{"formula": "CaHfGeO5", "sg": "C2/c", "case": "+2% biaxial strain in the (001) plane", "xc": "r²SCAN", "static dielectric constant ε_0": 18}
{"formula": "ilmenite-type lithium metaniobate", "case": "-0.5% biaxial strain in the (0001) plane", "xc": "PBEsol", "static dielectric constant ε_0": 22, "measured": "unstrained LiNbO3 (R3c): static permittivity 28 (single crystal, 298 K, component along modulating field)"}
{"formula": "NaLiHgSiSe4", "sg": "I-4", "xc": "r²SCAN+D3(BJ)-ATM", "static dielectric constant ε_0": 11}
{"formula": "Na3Ba2CaP2Sb", "sg": "Amm2", "xc": "PBEsol", "remark": "doubtful", "static dielectric constant ε_0": 25}